Calculated properties

Task: estimate the r2SCAN+SOC result for CoNiP2 [Pmc21].
Answer: Co orbital magnetic moment (spin quantization axis along b) 0.007 μB and Co orbital moment for magnetization along the a axis 0.006 μB